gas-phase reaction SiHMe3 + H2O → SiHMe2(OH) + CH4 by PBE0-D3(BJ) -> transition-state imaginary wavenumber (magnitude) 1050 cm⁻¹, TS O-H bond distance (cleaving bond) 1.112 angstrom, TS Si-C bond distance (cleaving bond) 2.249 angstrom, internuclear distance of the partially formed C-H bond in the activated complex 1.494 angstrom, internuclear distance of the partially formed Si-O bond in the activated complex 1.912 angstrom
Si(100)-(2×1) with coadsorbed NH2 and H (one pair per dimer, all NH2 along one edge of the dimer row), band of the bend of SiH bonded to three Si (2 modes per cell) at the reacting site after the step N-H* + SiMe3(NMe2) → N-SiMe3* + HNMe2, cell area 1.2 nm² by GGA-PBEsol (remark: not checked against measurements; the product may have lower forms; rough, from few k-points) -> in-plane IR intensity per cell (x + y) 540 km/mol
the gas-phase ion-pair formation e⁻ + CaBr → Ca⁺ + Br⁻ + e⁻ by r2SCAN-D4//ωB97X-D3(BJ) (remark: not checked against measurements) -> 0 K thermochemical threshold energy 6.48 eV
a shorted capacitor of wurtzite AlN (0001) between Ru(0001) electrodes, 8 cation planes thick, hcp Ru strained to fit the film, abrupt single-domain model by r2SCAN+rVV10 (remark: this method missed its lab check; sensitive to the k-mesh; includes any change in the interface's bonding) -> electron barrier with polarization pointing away from the electrode minus that with it pointing toward the electrode -0.15 eV, switching-induced shift of the electron injection barrier, extrapolated to a thick film (P away from minus toward the electrode) -0.15 eV, λ_eff of the electrode/film interface -0.005 angstrom
monoclinic (P21/c) Hf0.5Zr0.5O2 with Si on 6.25% of the cation sites and uncompensated vacancies on 3.12% of the O sites, stress-free, one quasi-random Hf15Zr15Si2O62 cell by r2SCAN+rVV10 -> monoclinic angle β 99.5 deg, volume per cation site 34.34 Å³
pair of neutral Rh and Re atoms in vacuum, lowest electronic state found, positive when Re carries the partial positive charge by scalar-relativistic r2SCAN -> μ(R = 1.5 Å) 0.21 D, μ(R = 1.6 Å) 0.47 D, μ(R = 1.8 Å) 0.92 D, μ(R = 2 Å) -1.02 D, μ(R = 2.2 Å) -0.55 D
unimolecular decomposition of MoOCl4(g) to MoCl4(g) and O(g) by B2GP-PLYP-D3(BJ)//ωB97X-D3(BJ) (remark: not checked against measurements) -> 0 K bond dissociation energy 5.07 eV
Nb-for-Mo substitution in a freestanding 2H-phase MoTe2 monolayer by rev-vdW-DF2 (remark: not checked against measurements) -> neutral formation energy with elemental references body-centred cubic niobium and molybdenum -0.42 eV
RuH2(PF3)4 adsorbed on Ru/Si-terminated CsCl-type RuSi(110) by optB88-vdW//rev-vdW-DF2 (remark: the same calculation in rev-vdW-DF2 missed its lab check on binding energies) -> Gibbs adsorption energy within the harmonic approximation at 200 °C and 10 Pa 0.50 eV, Gibbs adsorption energy within the harmonic approximation at 300 °C and 10 Pa 0.80 eV, Gibbs adsorption energy within the harmonic approximation at 400 °C and 10 Pa 1.10 eV
free-standing (001)-cut slab of Pbca TiO2 (brookite) containing 6 layers of metal atoms, 2 O replaced with 2 NH per face per 50 Å² surface unit cell, indices based on a 9.2 × 5.4 × 5.1 Å unit cell by r2SCAN+rVV10 (remark: not checked against measurements) -> d_1,2 (cation layers numbered from the surface, mean of both surfaces) 2.429 angstrom, d_2,3 (cation layers numbered from the surface, mean of both surfaces) 2.580 angstrom, d_3,4 (cation layers numbered from the surface, mean of both surfaces) 2.548 angstrom
clean W(110) surface, full inhibitor layer of phenol (bound by phenol → C6H5O* + ½ H2), 1.48 nm² surface unit cell, packing density 2.7 molecules/nm² by r2SCAN+rVV10 -> E_vac − EF 3.66 eV
amorphous In-Ga-Zn oxide (In:Ga:Zn = 3:1:2), O atom (bonded to 2 In and 2 Zn at 2.02 to 2.25 Å), defect-free, quenched sample 6 by r2SCAN meta-GGA (remark: such values missed their lab check; a learned potential made the glass) -> nuclear quadrupole coupling constant C_Q of ¹⁷O -2.88 MHz, electric field gradient asymmetry parameter 0.62
the gas-phase reaction BH2N(CH3)2 → BN(CH3)2 + H2 by transition-state theory on PBE0-D3(BJ) with Lindemann falloff (remark: the same calculation in ωB97M-V missed its lab check on main-group rates) -> log10 k(T, p) in s⁻¹ for T = 300 °C, p = 100 Pa, bath gas N2 -20.3
the aqueous reaction H2O2 + SiH2(OH)(SiH3) → H2O + SiH2(OH)(OSiH3), undissociated molecules at 1 mol/L in pure water, no explicit solvent by ωB97M-V/C-PCM//B3LYP-D4 (remark: checked against only a few measurements) -> Gibbs free energy change for the reaction at 25 °C -539.2 kJ/mol
a-InGaZnO (In:Ga:Zn = 5:1:3), Zn atom (with a share of the trapped electrons; neighbours O at 1.95, 1.98 and 2.11 Å; nearest metal Ga at 2.38 Å; 1.71 Å from the defect) at an O vacancy (charge 0; the missing O was bonded to 2 In, 1 Ga and 1 Zn; nearest metals Ga at 1.7 Å, Zn at 1.7 Å, In at 2.5 Å, In at 3.0 Å and Ga at 3.5 Å) by r2SCAN meta-GGA (remark: not checked against measurements; a learned potential made the glass; with the core hole its sign may differ) -> Zn 1s XPS binding energy shift (initial-state approximation) referenced to the mean of all Zn sites in the defect-free film 0.56 eV, initial-state Zn 1s core-level shift (CLS) from the same atom's binding energy in the pristine structure 0.27 eV
Ta (Im-3m), free-standing 1.32 nm diameter [100] nanowire, 25 atoms per repeat, 300 K, current along the wire by PBEsol + non-self-consistent spin-orbit coupling on rescaled r2SCAN geometries (remark: not checked against measurements; functionals differ widely on its moments) -> ballistic Landauer conductance at μ − EF = -0.2 eV 23.1 G₀, ballistic Landauer conductance at μ − EF = -0.1 eV 26.6 G₀, ballistic Landauer conductance at μ − EF = +0.1 eV 22.1 G₀, ballistic Landauer conductance at μ − EF = +0.2 eV 20.5 G₀
one Ru atom adsorbed on two Cu monolayers grown pseudomorphically on Ir(111) by transition-state theory on r2SCAN+rVV10 (remark: not checked against measurements; the adatom is metastable, as it's lower once it enters or rearranges the surface; it's partly embedded in the top layer; the added element's arrangement is assumed; the prefactor is assumed, and may be tenfold off) -> per-path rate constant for adatom exchange with a surface atom at 25 °C 1.4e+09 s⁻¹, per-path rate constant for adatom exchange with a surface atom at 100 °C 7.2e+09 s⁻¹, per-path rate constant for adatom exchange with a surface atom at 250 °C 4.6e+10 s⁻¹, per-path rate constant for adatom exchange with a surface atom at 400 °C 1.3e+11 s⁻¹
elementary step MoO2(C2H5)I* + * → MoO2I* + C2H5* on Mo(110) by RPBE//rev-vdW-DF2 -> activation energy from the adsorbed reactant 0.48 eV
α-quartz SiO2, B incorporated on the Si sublattice paired with Mg incorporated on the Si sublattice (BSi–MgSi), charge 0, spin 1/2, about C1 symmetry, nucleus: Si with 4 O at 1.56 to 1.64 Å, 4.0 Å from the atom with the most spin by HSE06 hybrid DFT (remark: the isotropic part lacks core polarization) -> ²⁹Si principal hyperfine coupling constant (smallest in magnitude) 0.03 MHz, ²⁹Si hyperfine parameter A2 (principal values ordered by magnitude) 0.12 MHz, silicon-29 hyperfine interaction along the principal axis of strongest coupling -0.66 MHz
β-Ga2O3(010) slab with a fluorinated surface holding 11.6 F per nm², reaction Ga* + 3 F* + 3 Hhfac(g) → Ga vacancy + Ga(hfac)3(g) + 3 HF(g) at a top Ga atom (originally bonded to 3 F and 2 O), 1.37 nm² surface cell by r2SCAN+rVV10 (remark: this method missed its lab check on which materials etch; the surface is metastable, as it has a lower form) -> net reaction energy per atom removed 3.37 eV
P42/nmc tetragonal Hf0.5Zr0.5O2 containing 3.12% scandium and 3.12% phosphorus on the metal sites, zero external stress, random alloy modelled by one Hf15Zr15ScPO64 SQS by r2SCAN meta-GGA (remark: not checked against measurements) -> mean optical dielectric constant 4.83
amorphous In-Ga-Zn oxide (In:Ga:Zn = 2:1:1), O atom (neighbours In at 2.08 Å (which has 6 O), In at 2.15 Å (4 O), In at 2.15 Å (5 O), In at 2.57 Å (5 O); 3.49 Å from the defect) at an O vacancy (charge 0; the missing O was bonded to 4 In; nearest metals In at 1.9 Å, In at 2.2 Å, In at 2.6 Å, In at 2.7 Å and Zn at 3.2 Å), 1 eV broadening, energy scale calibrated to ZnO's measured peak by LAK with a full core hole on r2SCAN geometries (remark: not checked against measurements; a learned potential made the glass) -> absolute height of the 1st of 3 peaks in the oxygen K-edge absorption spectrum 1.03 Mb, cross section at the 2nd of 3 maxima in the O K-edge NEXAFS 0.53 Mb, O K-edge absorption cross section at the 3rd of 3 peaks 0.46 Mb
a-InGaZnO (In:Ga:Zn = 3:2:1), In atom (bonded to 5 O; 2.58 Å from the defect) at interstitial H (charge +1; as a hydroxyl; nearest metals Ga at 2.4 Å, In at 2.6 Å, Zn at 2.6 Å, Ga at 2.8 Å and In at 3.1 Å) by r2SCAN meta-GGA (remark: not checked against measurements; a learned potential made the glass; without the cell's charged background, about 0.2 eV higher per unit of positive charge; with the core hole its sign may differ) -> In 1s XPS binding energy shift (initial-state approximation) referenced to the mean of all In sites in the defect-free film 0.33 eV, initial-state In 1s core-level shift (CLS) from the same atom's binding energy in the pristine structure 0.14 eV
ZrCl4(ads) on clean Ti(0001), molecular adsorption, coverage 0.84 nm⁻² by rev-vdW-DF2 (remark: the program warned about an electronic state; partly dissociated, with a bond stretched by over 18%; may include a change of the slab's magnetic state; at best metastable, as a reacted form is lower in r2SCAN+rVV10) -> min. d(Zr–Ti), adsorbate Zr to surface Ti 2.52 angstrom